According to LDA, the (100) surface of ZrLiSiAs (P4/nmm) (5.4 Å thin film) has an electron work function of 4.32 eV.
According to PET-OMAD-S (machine-learned potential), LuScPt₂Bi₂ (R3m) has a volume per atom of 23.1 Å³/atom.
At the revPBE+D3(BJ) level, the (0001) surface of K₃P (P6₃/mmc) (15.2 Å thin film) (remark: doubtful: it includes the strain energy of another functional's geometry) shows a surface energy γ of 0.37 J/m^2.
According to LDA, β-GaSe (P63/mmc) has a hole effective mass m_h* harmonically averaged over directions of 0.202 mₑ. Experimentally, it has a hole mass of 0.8 m_e (hexagonal, in the basal plane).
At the PBE level, the (001) surface of Ba2BiSb2 (Immm) (5.0 Å film) shows an electron work function of 1.66 eV.
At the PBE+D3(BJ) level, ScVAs₂Br₂ (Pm) shows a formation energy of -0.76 eV/atom.
According to vdW-DF-C09, an atomically thin sheet of alpha-SnO (1-layer) has a VBM depth below vacuum of 5.25 eV. Experimentally, SnO (P4/nmm) has an ionisation energy of 4.65 eV (film, p-type, measured in air, photoelectron spectroscopy in air).
At the PBE level, the (112̄0) surface of ordered Mg₀.₅Zn₀.₅Se (R3m) (6.2 Å thin film) shows a computed band gap of 2.25 eV.
According to PBE, an atomically thin sheet of Sn₂PbGeSe₄ has a formation energy of -0.36 eV/atom.
At the rSCAN level, Nb3Bi (Pm-3n) shows an electronic DOS in a window of about ±0.4 eV centered on the Fermi energy of 0.599 states/eV per atom.
According to PBE, the (11-20) surface of MgIn2TiN4 (P-6m2) (8.8 Å film) has a VBM depth below vacuum of 4.40 eV.
At the PBEsol level, the (0001) surface of Ga2Se3 (P6122) (6.4 Å film) shows a surface energy γ of 0.04 J/m^2.
At the PET-MAD-S 1.6+D3(BJ) (machine-learned potential) level, ordered CaSe₀.₂₅S₀.₇₅ (Pm3̄m) shows an arithmetic mean of the Voigt and Reuss shear moduli of 40.08 GPa, an E_VRH of 97.66 GPa, a CaS–CaSe mixing energy (Fm3̄m endmembers as reference) of 11.11 meV atom⁻¹, a Poisson's ratio ν_H in the Hill approximation of 0.218, an aggregate compressional wave velocity V_P of 6.128 km s⁻¹ and a shear sound speed (polycrystalline) of 3.678 km s⁻¹.
According to SevenNet-l3i5+D3(BJ) (machine-learned potential), the (010) surface of ordered Mg₀.₅Hg₀.₂₅Zn₀.₂₅Se (Cm) (10.5 Å thin film) has a surface energy γ of 0.49 J/m^2.
According to PBEsol, K₂BiAsSnS₆ (P3) (remark: doubtful: it includes the strain energy of another functional's geometry) has a formation energy of -0.65 eV/atom.
At the PET-OMat-S (machine-learned potential) level, the (112̄0) surface of NiPd (R3̄m) (4.0 Å thin film) shows a surface energy γ of 1.73 J/m^2.
At the r²SCAN level, the (101̄0) surface of LaYO₃ (R32) (5.2 Å thin film) shows a surface energy γ of 1.19 J/m^2.
According to HSE06@PBE, the (101̄0) surface of NaLaTe₂ (R3̄m) (5.3 Å thin film) has an electron affinity (EA) of 3.23 eV.
According to WC, the (010) surface of TaNbWC₃ (Imm2) (8.9 Å thin film) has an electron work function of 3.80 eV.
According to optB86b-vdW, the point defect P_S (next to 1 Mo and 2 Ta) in a sheet of TaMoS₄ (P doping level: 12.5%) has an electronic DOS in a window of about ±0.4 eV centered on the Fermi energy of 0.564 states/eV per atom.
At the PBE level, the (110) surface of InN (F-43m) (10.6 Å film) shows an electron affinity (EA) of 4.73 eV. In the lab, InN (P63mc) shows an electron affinity of 5.8 eV (approximate).
According to LDA, the (111) surface of Sc3Al (Pm-3m) (5.1 Å film) has an electron work function of 3.92 eV.
According to LDA, Ca₆N₂SbAs (Fm3̄m) has a hole effective mass m_h* harmonically averaged over directions of 0.169 mₑ.
At the PBEsol level, the point defect Va_Ge⁰ (site 5 of 5) in Ge₅Si (P6₃mc) (48-atom supercell) (remark: doubtful) shows a total spin magnetic moment of the cell of 0.222 μB and a maximum local spin moment of 0.043 μB.